Ga<sub>12</sub>Al<sub>6</sub>O<sub>2</sub>N<sub>13</sub>As<sub>3</sub> (P3), far pair
functional: r2SCAN
remark: doubtful: the cells may differ in a second way, such as a distortion that only some of them made, so their differences needn't come from the stated change
pair interaction energy (negative = attractive): -2.209 eV

Zr-Ti-Co compound Zr<sub>7</sub>TiCo<sub>4</sub> (P1), middle pair
functional: MACE-MPA-0 (machine-learned potential)
pair interaction energy (negative = attractive): -0.043 eV